DFT results

When Sr2CaCl6 (C2/m) is calculated with DFT-PBEsol, the 193 nm extinction coefficient is 0.703.
When ordered ZnSe₀.₁₂₅Te₀.₈₇₅ (Pmm2, no. 25) (+3.6% shear strain between [100] and [001]) is calculated with TPSSh (remark: doubtful), the 193 nm extinction coefficient is 2.164.
We ran DFT-PBEsol on ordered In₀.₆Al₀.₄P (R3m, no. 160) and found that its 193 nm extinction coefficient is 2.591.
We ran DFT-PBEsol on BaRhO3 (P63/mmc) (remark: doubtful: two programs disagree under PBEsol) and found that its 193 nm extinction coefficient is 1.138.
When IrBO3 (R-3c) is calculated with DFT-r2SCAN (remark: doubtful: two programs disagree under PBEsol), the 193 nm extinction coefficient is 0.944.
We ran DFT-PBEsol on Na2BeGeSb2 (P3m1) and found that its 193 nm extinction coefficient is 2.090.
We ran DFT-PBEsol on Cs₄Li₂PBi (Amm2, no. 38) and found that its 193 nm extinction coefficient is 0.869.
When Ba₃As₂S₈ (P3̄m1, no. 164) is calculated with DFT-PBEsol, the 193 nm extinction coefficient is 2.194.
We ran DFT-PBEsol on Al₅CuPt₄ (P4/mmm, no. 123) and found that its 193 nm extinction coefficient is 1.847.
We ran DFT-PBEsol on NaK3ZrSe2S2 (Cmm2) and found that its 193 nm extinction coefficient is 0.731.
When MoK₂F₆ (P3̄m1, no. 164) is calculated with DFT-PBEsol (remark: doubtful: two programs disagree under PBEsol), the 193 nm extinction coefficient is 0.725.
We ran OFR2 on ScB₃N₄ (Amm2, no. 38) (Imm2 order) (remark: doubtful: a label or description may not fit the structure that was computed) and found that its 193 nm extinction coefficient is 1.128.